DFT results

According to r2SCAN+rVV10, Zn_Sb (site 3 of 3) in ScGeSb3Te7 (space group P3m1, no. 156) (1 out of 9) has an a-axis length of 4.212 Å, a lattice constant c of 24.10 Å, an average distance from the dopant site to its 6 nearest neighbors of 3.153 Å and a volumetric strain based on volume per atom of -1.089 %.
At the DFT-PBEsol level, Co3PdNi4 (space group Pm, no. 6) shows an a-axis length of 4.311 Å, a unit cell dimension b of 2.513 Å and a lattice constant c of 8.140 Å.
At the DFT (r2SCAN) level, Mg2Hf2Pt3 (space group Cm) shows an a-axis length of 7.824 Å, a unit cell dimension b of 4.516 Å, a lattice constant c of 7.778 Å, a ρ_calc of 12.71 g/cm3, a mean nearest-neighbour (NN) spacing of 2.727 Å and an average distance from Mg to its 11 nearest neighbors of 2.953 Å.
According to DFT (r2SCAN), Ge2Si3C3 (space group Pm) has an a-axis length of 4.793 Å, a unit cell dimension b of 3.136 Å, a lattice constant c of 6.927 Å, a ρ_calc of 4.236 g/cm3, a mean nearest-neighbour (NN) spacing of 1.866 Å and an average distance from Si to its 2 nearest neighbors of 1.909 Å.
At the r2SCAN+rVV10 level, Br substituting for S (next to 3 Mo) in WMo3S4Te4 (space group P-6m2) (1 in 16) shows an a-axis length of 3.354 Å, a lattice constant c of 26.79 Å, an average distance from the dopant site to its 3 nearest neighbors of 2.652 Å and a volumetric strain based on volume per atom of 1.094 %.
At the DFT (r2SCAN) level, Sc2Co2Zn (space group Immm) shows an a-axis length of 3.966 Å, a unit cell dimension b of 5.190 Å, a lattice constant c of 7.493 Å, a ρ_calc of 5.882 g/cm3, a mean nearest-neighbour (NN) spacing of 2.429 Å and a minimum nearest-neighbour distance of 2.196 Å.
At the r2SCAN+rVV10 level, Se substituting for Ge in orthorhombic CuGeO3 (space group Pmma) (25% Se) (remark: not the ground state; doubtful) shows an a-axis length of 8.178 Å.
At the DFT (r2SCAN) level, As_Si in Ti5GeSi2 (space group Fmmm, no. 69) (1 out of 8) shows an a-axis length of 9.274 Å, a unit cell dimension b of 9.296 Å, a lattice constant c of 11.54 Å, an average distance from the dopant site to its 9 nearest neighbors of 2.594 Å and a volumetric strain based on volume per atom of 0.319 %.
At the DFT (r2SCAN) level, HfZrSi2 (space group Amm2, no. 38) shows an a-axis length of 3.740 Å, a unit cell dimension b of 3.733 Å and a lattice constant c of 9.865 Å.
At the DFT (r2SCAN) level, Re_Nb in Sr2AlNbO6 (space group Fm-3m, no. 225) (1 out of 4) shows an a-axis length of 7.779 Å, an average distance from the dopant site to its 6 nearest neighbors of 1.973 Å and a volumetric strain based on volume per atom of -0.387 %.
According to DFT-PBEsol, SrAgVO4 (space group P21/m, no. 11) has an a-axis length of 5.675 Å, a unit cell dimension b of 6.155 Å and a lattice constant c of 6.605 Å.
At the DFT (r2SCAN) level, In_Ta in Heusler TaCo2Al (1 out of 8) shows an a-axis length of 5.926 Å, an average distance from the dopant site to its 8 nearest neighbors of 2.630 Å and a volumetric strain based on volume per atom of 0.248 %.